* 4H-SiC, Cl–vacancy defect pair (ClC–VC), 4H polytype, charge +3, on the C site with 4 Si at 1.89 Å and the C site with 4 Si at 1.88 to 1.90 Å, atom: Cl with 4 Si at 2.24 to 2.61 Å, part of the defect: HSE06 ΔSCF on r2SCAN geometries (remark: such values missed their lab check, which had only other elements) Cl 2p binding energy minus that of chlorine substituting for carbon in charge state +3 -0.37 eV